tetragonal Sr₂Ir₃AuSb₄ (No. 115), 197Au Mössbauer effect | r²SCAN | quadrupole splitting ΔEQ of Au 0.23 mm/s | Vzz at the Au nucleus 2.13 ×10²¹ V/m² | Au quadrupolar asymmetry parameter ηQ 0.00